Simulation summary

| formula | case | method | remark | result |
|---|---|---|---|---|
| conversion of adsorbed CH2CCH2 and adsorbed oxygen into adsorbed CH2CCH and adsorbed OH on Mo(321) | - | rev-vdW-DF2 | - | C-H distance in the transition state (breaking bond) 1.44 Å; H-O distance in the transition state (forming bond) 1.29 Å; magnitude of the transition state's imaginary frequency (rigid slab) 1546 cm-1; net Bader charge on the adsorbate in the transition state -2.24 e; zero-point correction to the forward barrier -0.12 eV |
| dissociation of adsorbed HCHO into adsorbed HCO and adsorbed H on the Si-terminated (021) surface of C49-TiSi2 (indexed with a < c < b) | - | rev-vdW-DF2 | - | C-H distance in the transition state (breaking bond) 1.59 Å; magnitude of the transition state's imaginary frequency (rigid slab) 1005 cm-1; net Bader charge on the adsorbate in the transition state -1.44 e; zero-point correction to the forward barrier -0.17 eV |
| HCN* dissociation to CN* + H* over Si-terminated TiSi(210) (lattice constants b < c < a) | - | rev-vdW-DF2 | - | C-H distance in the transition state (breaking bond) 1.67 Å; magnitude of the transition state's imaginary frequency (rigid slab) 877 cm-1; net Bader charge on the adsorbate in the transition state -1.62 e; zero-point correction to the forward barrier -0.16 eV |
| *CH3C(CH3)O → *CH3C(CH2)O + *H over Cu(111) | - | rev-vdW-DF2 | - | C-H distance in the transition state (breaking bond) 1.75 Å; magnitude of the transition state's imaginary frequency (rigid slab) 863 cm-1; net Bader charge on the adsorbate in the transition state -0.50 e; zero-point correction to the forward barrier -0.20 eV |
| cyclo[C(CHCH3)CHCHCHCH]* + O* → cyclo[C(CHCH2)CHCHCHCH]* + OH* on Ru(10-11) | - | rev-vdW-DF2 | - | C-H distance in the transition state (breaking bond) 1.42 Å; H-O distance in the transition state (forming bond) 1.34 Å; magnitude of the transition state's imaginary frequency (rigid slab) 1460 cm-1; net Bader charge on the adsorbate in the transition state -1.29 e; zero-point correction to the forward barrier -0.14 eV |
| reaction cod* → cyclo[CCH2CH2CHCHCH2CH2CH]* + H* on Ir(111) | cod: 1,5-cyclooctadiene | rev-vdW-DF2 | - | C-H distance in the transition state (breaking bond) 1.46 Å; magnitude of the transition state's imaginary frequency (rigid slab) 562 cm-1; net Bader charge on the adsorbate in the transition state -0.24 e; zero-point correction to the forward barrier -0.14 eV |
| CH2CH* → C2H2* + H* on the Ni/Si-terminated NiSi(010) surface (lattice parameters b < a < c) | - | rev-vdW-DF2 | - | C-H distance in the transition state (breaking bond) 1.55 Å; magnitude of the transition state's imaginary frequency (rigid slab) 1074 cm-1; net Bader charge on the adsorbate in the transition state -1.61 e; zero-point correction to the forward barrier -0.15 eV |
| reaction Ti(CH3CH(CH3)O)4* → Ti(CH3CH(CH3)O)3(CH3C(CH3)O)* + H* on Al-terminated Al3Ti(110) precovered with 5.9 CH3 per nm² | 1.87 nm² of surface per periodic cell | rev-vdW-DF2 | the barrier may be too low, as DFT didn't follow the whole path | C-H distance in the transition state (breaking bond) 1.93 Å; magnitude of the transition state's imaginary frequency (rigid slab) 420 cm-1; zero-point correction to the forward barrier -0.08 eV |
| the reaction CCCHO* + O* → CCCO* + OH* on Rh(211) | - | rev-vdW-DF2 | - | C-H distance in the transition state (breaking bond) 1.50 Å; H-O distance in the transition state (forming bond) 1.13 Å; magnitude of the transition state's imaginary frequency (rigid slab) 829 cm-1; net Bader charge on the adsorbate in the transition state -1.28 e; zero-point correction to the forward barrier -0.16 eV |
| CH3C(CH2)CH2* → CH3C(CH)CH2* + H* on the Al-terminated RuAl(100) surface | - | rev-vdW-DF2 | - | C-H distance in the transition state (breaking bond) 1.42 Å; magnitude of the transition state's imaginary frequency (rigid slab) 1017 cm-1; net Bader charge on the adsorbate in the transition state -1.38 e; zero-point correction to the forward barrier -0.19 eV |
| bond-breaking step that turns adsorbed CHCC into adsorbed CCC plus hydrogen adatom on Al/Co-terminated CoAl(110) | - | rev-vdW-DF2 | the program warned about an electronic state | C-H distance in the transition state (breaking bond) 1.68 Å; magnitude of the transition state's imaginary frequency (rigid slab) 811 cm-1; net Bader charge on the adsorbate in the transition state -1.85 e; zero-point correction to the forward barrier -0.14 eV |
| the reaction CH3N(C)CH2CNCH3* → CH3N(C)CH2CNCH2* + H* on Ni(111) | - | rev-vdW-DF2 | - | C-H distance in the transition state (breaking bond) 1.56 Å; magnitude of the transition state's imaginary frequency (rigid slab) 1001 cm-1; net Bader charge on the adsorbate in the transition state -0.78 e; zero-point correction to the forward barrier -0.19 eV |
| bond-breaking step that turns adsorbed CH3CH2CH2C into adsorbed CH3CH2CHC plus hydrogen adatom on Al/Sc-terminated Al3Sc(111) | - | rev-vdW-DF2 | - | C-H distance in the transition state (breaking bond) 1.62 Å; magnitude of the transition state's imaginary frequency (rigid slab) 984 cm-1; net Bader charge on the adsorbate in the transition state -1.99 e; zero-point correction to the forward barrier -0.16 eV |
| CHCHCHC* → CCHCHC* + H* on the Si-terminated NbSi2(10-12) surface | - | rev-vdW-DF2 | - | C-H distance in the transition state (breaking bond) 1.56 Å; magnitude of the transition state's imaginary frequency (rigid slab) 1120 cm-1; net Bader charge on the adsorbate in the transition state -2.88 e; zero-point correction to the forward barrier -0.14 eV |
| CHOH* → COH* + H* on the Al-terminated Al3Ta(110) surface | - | rev-vdW-DF2 | - | C-H distance in the transition state (breaking bond) 1.98 Å; magnitude of the transition state's imaginary frequency (rigid slab) 384 cm-1; net Bader charge on the adsorbate in the transition state -1.61 e; zero-point correction to the forward barrier -0.15 eV |
| reaction Co(iPr-amd)2* → Co(CH3CH(CH2)NC(CH3)NCH(CH3)CH3)(iPr-amd)* + H* on Co(0001) | iPr-amd: N,N'-diisopropylacetamidinate | rev-vdW-DF2 | - | C-H distance in the transition state (breaking bond) 1.52 Å; magnitude of the transition state's imaginary frequency (rigid slab) 927 cm-1; net Bader charge on the adsorbate in the transition state -0.68 e; zero-point correction to the forward barrier -0.12 eV |